First-principles data

Crystal	Symmetry	System	Functional	Remark	Result
gas-phase electron-impact dissociative ionization e + NiBr2 → NiBr⁺ + Br + 2e	-	-	ωB97M-V//ωB97X-D3(BJ)	not checked against measurements; a ground state's spin is unsure	minimum energy thermochemically required for the reaction at 0 K 12.02 eV
Be3 Ta1	R-3m, #166	r2SCAN structure	r2SCAN	-	Fermi velocity averaged over the Fermi surface 4.89 ×10⁵ m/s